First-principles data

r2SCAN+rVV10 run on monoclinic CsNaBa2I4 (P2_1/c) finished: average volume per atom = 44.2 A^3/atom
r2SCANh run on tetragonal KLiMg2P2 (P4/nmm) finished: computed minimum direct band gap = 2.72 eV, ρ_calc = 2.01 g/cm^3
DD-r2SCANH run on rhombohedral MgSiF6 (magnesium fluosilicate) (R-3) finished: computed band gap = 15.13 eV
DFT-PBE run on monoclinic Li2MnF5 (C2/c) finished: bulk modulus B = 47 GPa
DFT-PBE run on monoclinic Cu4FeS12 (P2/m) finished: formation energy from the elements = -0.11 eV atom⁻¹
DFT-HSE06 run on tetragonal Ba2PdO2Cl2 (I4/mmm) finished: computed band gap = 0.56 eV
DFT-r2SCAN run on rhombohedral NaBiF6 (sodium hexafluorobismuthate) (R-3) finished: r2SCAN-calculated ε_inf = 2.08
DFT-PBE run on monoclinic Pr2RhGe2 (C2/m) finished: ρ_calc = 7.61 g/cm^3, D(E_F) = 0.61 per eV per atom